First-principles data

crystal	system	theory	remark	ΔE_ads, reactive, from the gas phase (exothermic < 0) [eV]
MeCHO adsorbed on Si(100)-(2×1), with one Cl on each dimer atom	coverage 0.85 per nm², reacted: its O on 1 Si, 1 of its C on 1 Si, inserted into a surface bond, and in the surface 1 Si-Si bond opened	rev-vdW-DF2//r2SCAN+rVV10	not checked against measurements; other products may be lower	-0.91